| Compound | System | Theory | Remark | Result |
|---|---|---|---|---|
| Si(100) 2×1 with both atoms of every dimer bearing one H | etch step (*Si)2SiF2 + H2O(g) → (*Si)SiF2(OH) + *SiH (H2O breaking the Si-Si back bond; once the site has reacted with 1 HF), 1.18 nm² surface cell | r2SCAN+rVV10 | - | r(Si-O) at the TS, bond formed 1.79 Å; r(Si-H) at the TS, bond formed 2.11 Å; O-H separation at the saddle point (bond broken in the reaction) 1.02 Å; Si···Si separation in the transition state, a bond that is broken 3.24 Å; lower bound on ν‡, the imaginary frequency at the saddle point 174 cm^-1 |
| hydroxylated (101) face of α-cristobalite (SiO₂) bearing 4.9 Q³ silanols per nm² | etch step (*O)SiF3 + H2O(g) → *OH + SiF3(OH)(g) (H2O breaking the last Si-O back bond), 1.63 nm² surface cell | r2SCAN+rVV10 | - | Si-O distance at the transition state (a bond that the reaction forms) 1.73 Å; O-H distance at the transition state (a bond that the reaction forms) 1.18 Å; scissile O–H bond length in the transition structure 1.25 Å; scissile Si–O bond length in the transition structure 1.91 Å; ν_imag(TS) (lower bound) 892 cm^-1 |
| β-phase Si₃N₄(0001) with mixed surface termination, 6.0 NH₂ plus 6.0 NH per nm² | etch step (*N)2(*NH)SiF + MeOH(g) → (*N)2SiF(OCH3)···*NH2 (MeOH adding across the Si-N back bond (to *NH)), 1.50 nm² surface cell | r2SCAN+rVV10 | - | r(Si-O) at the TS, bond formed 2.14 Å; r(N-H) at the TS, bond formed 1.24 Å; O-H separation at the saddle point (bond broken in the reaction) 1.23 Å; lower bound on ν‡, the imaginary frequency at the saddle point 1074 cm^-1 |
| Si0.5Ge0.5(100)-(2×1), with one H on each dimer atom | etch step (*Ge)2(*GeH)Si(OH) + H2O(g) → (*Ge)(*GeH)Si(OH)2 + *GeH (H2O breaking the Si-Ge back bond), at the Si that starts bonded to O at 1.66, Ge at 2.39, Ge at 2.39 and Ge at 2.46 Å, whose 2.39 Å bond breaks, 1.22 nm² cell | r2SCAN+rVV10 | one random arrangement of the alloy | Si-O distance at the transition state (a bond that the reaction forms) 1.82 Å; Ge-H distance at the transition state (a bond that the reaction forms) 2.07 Å; scissile O–H bond length in the transition structure 1.04 Å; scissile Si–Ge bond length in the transition structure 3.20 Å |
| a-TiO₂ slab with 4.1 surface OH per nm² | reaction Si(nPr)(OMe)3 → Si(nPr)(OMe)2* + OMe* (Si(nPr)(OMe)3 = trimethoxy(propyl)silane), 1.46 nm² supercell | r2SCAN+rVV10 | one patch of a glass that a learned potential made | dTS(Si–O) of the bond formed in the reaction 1.70 Å; dTS(O–Ti) of the bond formed in the reaction 1.93 Å; dTS(Si–O) of the bond cleaved in the reaction 2.18 Å; lower bound on the magnitude of the imaginary vibrational frequency at the transition state 98 cm^-1 |
| monoclinic-phase HfO₂(1̄11) with no adsorbates | reaction SiMe3Cl → SiMe3* + Cl* (dissociative adsorption), 1.31 nm² surface cell | r2SCAN+rVV10 | - | transition-state interatomic distance of the Si–O bond made in the reaction 2.21 Å; transition-state interatomic distance of the Cl–Hf bond made in the reaction 2.78 Å; TS bond length of the Si–Cl bond that is cleaved 2.25 Å; lower bound on the imaginary vibrational wavenumber of the transition state 107 cm^-1 |
| a-Al₂O₃ slab with 7.2 surface OH per nm² | reaction SiMe2(nBu)(NMe2) → SiMe2(nBu)* + NMe2* (SiMe2(nBu)(NMe2) = butyl(dimethylamino)dimethylsilane), 2.22 nm² supercell | r2SCAN+rVV10 | one patch of a glass that a learned potential made; the slab has a lower form | dTS(Si–O) of the bond formed in the reaction 1.87 Å; dTS(N–Al) of the bond formed in the reaction 1.86 Å; dTS(Si–N) of the bond cleaved in the reaction 2.74 Å; lower bound on the magnitude of the imaginary vibrational frequency at the transition state 104 cm^-1 |
| Cu₂O(100) with 5.6×10¹⁴ cm⁻² bridging OH (copper native oxide model) | reaction C3H9Si* + H2O → C3H10OSi + H* at a full inhibitor layer of (dimethylamino)trimethylsilane (bound by SiMe3(NMe2) + H* → SiC3H9* + C2H7N; 2.8 per nm²), 1.43 nm² supercell | r2SCAN+rVV10 | - | dTS(Si–O) of the bond formed in the reaction 2.02 Å; dTS(H–O) of the bond formed in the reaction 1.07 Å; dTS(O–H) of the bond cleaved in the reaction 1.41 Å; dTS(Si–O) of the bond cleaved in the reaction 1.87 Å; lower bound on the magnitude of the imaginary vibrational frequency at the transition state 329 cm^-1 |
| H-terminated 4H-SiC(0001) (one H per surface Si atom) | etch step (*C)3SiH + H2O(g) + H2O(g) → (*C)3Si(OH) + H2(g) + H2O(g) (H2O replacing H, with a second H2O as the proton's relay), 0.98 nm² surface cell | r2SCAN+rVV10 | on the hexagonally stacked one of this polytype's two terraces | Si-O distance at the transition state (a bond that the reaction forms) 1.76 Å; O-H distance at the transition state (a bond that the reaction forms) 1.15 Å; H-H distance at the transition state (a bond that the reaction forms) 1.17 Å; O-H distance at the transition state (a bond that the reaction breaks, shorter of two) 1.09 Å; O-H distance at the transition state (a bond that the reaction breaks, longer of two) 1.27 Å; scissile Si–H bond length in the transition structure 1.77 Å |